DFT results

Task: estimate the DFT (r2SCAN) result for TlSnI3 (space group R-3).
Answer: calculated bandgap energy 2.25 eV

When unstrained Ba3V2O8 (rhombohedral, R-3m) is measured, the optical gap is 4.0 eV (fundamental absorption boundary, optical absorption).
Q: What does PBE0 give for barium orthovanadate (space group R-3m, #166) (-1.5% uniaxial strain parallel to [1-100])?
A: The calculated min. direct gap is 6.335 eV.

Task: estimate the hybrid DFT (HSE06) result for Sn$_{2}$Mg$_{2}$P$_{3}$As (space group C2, #5).
Answer: calculated bandgap energy 1.89 eV

Task: estimate the HSEsol result for SnCoCl$_{6}$ (space group R-3, #148).
Answer: electron effective mass 0.69 m_0

Q: What does DFT (r2SCAN) give for Au$_{4}$Rb$_{4}$Se$_{2}$TeS (space group Imm2, #44) (P = 6 GPa)?
A: The volume is 26.8 Å^3/atom.

Q: What does PET-OMat-S (machine-learned potential) give for Ag$_{2}$SiTe$_{3}$ (space group Cmc2$_{1}$, #36)?
A: The volume is 31.3 Å^3/atom.

Task: estimate the SCAN0 result for MgBaO$_{2}$ (space group P4/nmm, #129) (P = 4 GPa).
Answer: calculated bandgap energy 5.23 eV

Task: estimate the DFT (PBEsol) result for CdCaSr$_{4}$O$_{6}$ (space group C2/m, #12).
Answer: calculated bandgap energy 2.76 eV

Task: estimate the PET-OMat-S (machine-learned potential) result for Ga2Al5P4Bi3 (space group R3m).
Answer: Hill-averaged shear modulus G$_{H}$ 26.36 GPa, Young's modulus (Voigt–Reuss–Hill average) 67.90 GPa, single-crystal elastic constant C11 86.18 GPa, single-crystal elastic constant C12 31.63 GPa, single-crystal elastic constant C13 35.69 GPa and single-crystal elastic constant C33 104.8 GPa

Task: estimate the DFT (PBEsol) result for AgLu$_{2}$La (space group P4mm, #99).
Answer: average DOS within approximately ±0.4 eV of the Fermi level 1.304 states/eV per atom and highest Gamma-point phonon wavenumber of the calculated cell 114.7 cm-1

Q: What does HSE12s+SOC give for ZnAu$_{5}$Ca (space group I-4m2, #119) (using the SrAu$_{5}$Zn cell parameters) (remark: doubtful)?
A: The average DOS within approximately ±0.2 eV of the Fermi level is 0.324 states/eV per atom.

Q: What does PET-MAD-S 1.6 (machine-learned potential) give for Rb2Cd2F4BrCl (space group I4mm)?
A: The volume is 23.6 Å^3/atom.

Task: estimate the DFT (PBEsol) result for AlNiCoNb (space group F-43m, #216) (+1% uniaxial strain parallel to [111]).
Answer: average DOS within approximately ±0.2 eV of the Fermi level 1.005 states/eV per atom, Fermi-surface average of v$_{F}$ 2.109 10⁵ m/s, spin polarization near the Fermi level -21.48 %, maximum spin magnetic moment on a single atom 0.489 Bohr magnetons, strain energy E$_{s}$ 0.906 meV per atom and applied uniaxial stress (σ > 0 for tension) 1.945 GPa

Task: estimate the vdW-DF2 result for AlIrF$_{6}$ (space group R-3, #148).
Answer: lowest zone-center optical phonon frequency (negative if imaginary) 161.9 cm-1

Q: What does hybrid DFT (HSE06) give for Na2In2OSe3 (space group C2) (on the lattice of Na2Ga2OSe3)?
A: The lowest zone-center optical phonon frequency (negative if imaginary) is 59.81 cm-1.

Task: estimate the DFT (PBEsol) result for Sn$_{2}$Si$_{2}$Ge (space group R3m, #160) (ε = -2.4% along [0001], all other strain components zero).
Answer: calculated bandgap energy 0.00 eV

Q: What does r²SCAN+D3(BJ) give for Ag2Au2TeSe (space group Cmm2)?
A: The ΔE$_{f}$ is -0.05 eV/atom.

Task: estimate the SevenNet-l3i5 (machine-learned potential) result for GaSi$_{5}$ (space group P-6m2, #187).
Answer: lowest zone-center optical phonon frequency (negative if imaginary) -48.85 cm-1

Task: estimate the r²SCAN+rVV10 result for ZnIn4N4S (space group R3m).
Answer: volume 16.1 Å^3/atom

Task: estimate the DFT (r2SCAN) result for HgCu$_{2}$SiSeTe$_{3}$ (space group Cm, #8) (-1.2% uniaxial strain parallel to [100]).
Answer: longest Cu–X distance (X = first-shell neighbor) 2.582 Å and average transverse strain 0.377 %

Q: What does revPBE0 give for Pb$_{5}$S$_{4}$Se (space group R3m, #160) (using the Hg$_{5}$S$_{4}$Se cell parameters)?
A: The calculated min. direct gap is 1.417 eV.

Task: estimate the PET-OMat-S (machine-learned potential) result for Zr$_{4}$YO$_{9}$ (space group P1, #1).
Answer: volume 12.4 Å^3/atom

Q: What does DFT (r2SCAN) give for CuAs$_{3}$O$_{8}$ (space group C2/m, #12)?
A: The lowest zone-center optical phonon frequency (negative if imaginary) is 36.86 cm-1.

Q: What does PET-OMAD-S (machine-learned potential) give for GaHg$_{2}$AgSe$_{3}$S (space group Cm, #8)?
A: The v$_{t}$ (polycrystal) is 1.527 km/s and the Debye temperature Θ$_{D}$ from the average sound velocity is 173.9 K.

Task: estimate the BEEF-vdW result for V6RhPd (space group Pm-3).
Answer: ΔE$_{f}$ -0.19 eV/atom

Q: What does PBE0+SOC give for WSrS$_{4}$ (space group I4$_{1}$/a, #88)?
A: The lowest zone-center optical phonon frequency (negative if imaginary) is 32.38 cm-1.

Task: estimate the r²SCAN+SOC result for InSiTe3 (space group C2/m) (remark: doubtful: it includes the strain energy of another functional's geometry).
Answer: ΔE$_{f}$ -0.30 eV/atom

Task: estimate the DFT (PBEsol) result for Sr$_{2}$AsCl (space group R-3m, #166).
Answer: volume 30.2 Å^3/atom

Q: What does DFT (PBEsol) give for LiHSe (space group Cc) (+1.6% uniaxial strain along [001], other dimensions held)?
A: The strain energy E$_{s}$ is 0.453 meV per atom and the applied uniaxial stress (σ > 0 for tension) is 0.514 GPa.

Q: What does hybrid DFT (HSE06) give for NiCo$_{2}$Al (space group P4/mmm, #123) (remark: doubtful: it relaxed to a cell whose proportions differ from the given one's by over 8%)?
A: The volume is 11.7 Å^3/atom.

Q: What does MACE-MPA-0 (machine-learned potential) give for NiHf$_{5}$ (space group P4/mmm, #123) (using the Hf$_{5}$Pd cell parameters) (remark: without LO-TO splitting)?
A: The highest optical phonon frequency at Γ is 120 cm-1.

Experiment gives ZnO (P63mc) a formation enthalpy of -350.46 kJ/mol (single crystal, 298.15 K, calorimetry).
Task: estimate the DFT (LDA) result for ZnO (space group P63/m) (remark: doubtful: it includes the strain energy of another functional's geometry).
Answer: ΔE$_{f}$ -1.57 eV/atom